DFT results

[HSE06] oxygen vacancy with incorporated nitrogen near the interface between amorphous SiO₂ and the amorphous InGaZnO₄ beneath it, 5.6 Å from interface 1 on the amorphous SiO₂ side (remark: one site in one model; includes a wider rearrangement of the stack; an unsure charge correction; this method missed its lab check): defect level (+3/+2) above EV of a-InGaZnO₄ = 1.09 eV
[r2SCAN] Sn on Ga's site with added F near the interface of amorphous HfO2 on amorphous InGaZnO4, 1.1 Å into the amorphous InGaZnO4 from interface 1 (remark: one site in one model; a metastable level in HSE06; the glass itself may hold the carrier; the passivant doesn't stay bonded at the defect; includes a wider rearrangement of the stack; involves a charge at which the stack's own anions bond to each other; the same calculation in HSE06 missed its lab check): defect level (+2/+1) above EV of a-InGaZnO₄ = 0.70 eV